Computed values

At the r2SCAN with the coupling to phonons level, Nd2Pt3Sn5 [Cmc21] shows a Sommerfeld coefficient γ in r2SCAN of 9.43 mJ/(mol K²).

At the r2SCAN with the coupling to phonons level, PtAu3Ga2 [Cmc21] shows a Sommerfeld coefficient γ in r2SCAN of 6.04 mJ/(mol K²).

At the r2SCAN with the coupling to phonons level, epsilon-Ag3Sn shows a Sommerfeld coefficient γ in r2SCAN of 3.25 mJ/(mol K²).

According to r2SCAN with the coupling to phonons, AuSb3 [R-3m] has a Sommerfeld coefficient γ in r2SCAN of 9.01 mJ/(mol K²).

According to r2SCAN with the coupling to phonons, ScBC [Cmcm] has a Sommerfeld coefficient γ in r2SCAN of 1.60 mJ/(mol K²).

At the r2SCAN with the coupling to phonons level, NbPd5Ag2 [I4/mmm] shows a Sommerfeld coefficient γ in r2SCAN of 6.44 mJ/(mol K²).

According to r2SCAN with the coupling to phonons, Heusler Cu2ZrAl [Fm-3m] has a Sommerfeld coefficient γ in r2SCAN of 3.96 mJ/(mol K²).

According to r2SCAN with the coupling to phonons, Hf4TiC5 [R-3m] has a Sommerfeld coefficient γ in r2SCAN of 3.50 mJ/(mol K²).

According to r2SCAN with the coupling to phonons, Ho6BeS5 [C2/m] has a Sommerfeld coefficient γ in r2SCAN of 10.87 mJ/(mol K²).

At the r2SCAN with the coupling to phonons level, InZr3N2 [P63/mmc] shows a Sommerfeld coefficient γ in r2SCAN of 11.96 mJ/(mol K²).

According to r2SCAN with the coupling to phonons, ThCu4Au [F-43m] has a Sommerfeld coefficient γ in r2SCAN of 9.82 mJ/(mol K²).

According to r2SCAN with the coupling to phonons, ThSbTe [P4/nmm] has a Sommerfeld coefficient γ in r2SCAN of 4.14 mJ/(mol K²).

At the r2SCAN with the coupling to phonons level, RbAg3Al2 [Cmcm] shows a Sommerfeld coefficient γ in r2SCAN of 4.31 mJ/(mol K²).

At the r2SCAN with the coupling to phonons level, Mg3Ag3Ga8 [Immm] shows a Sommerfeld coefficient γ in r2SCAN of 9.47 mJ/(mol K²).

According to r2SCAN with the coupling to phonons, Hf4N3 [R-3m] has a Sommerfeld coefficient γ in r2SCAN of 7.41 mJ/(mol K²).

According to r2SCAN with the coupling to phonons, Sc6As5Se [C2/m] has a Sommerfeld coefficient γ in r2SCAN of 5.99 mJ/(mol K²).